Computed values

Os2Sb2TeS (P-1) by MS-PBEl (remark: doubtful: it includes the strain energy of another functional's geometry) → mixing enthalpy with respect to P21/c OsSbTe and P21/c OsSbS 55.96 meV/atom
ordered OsSbTe$_{0.75}$S$_{0.25}$ (P1, No. 1) by HSE → mixing enthalpy with respect to P21/c OsSbTe and P21/c OsSbS 46.21 meV/atom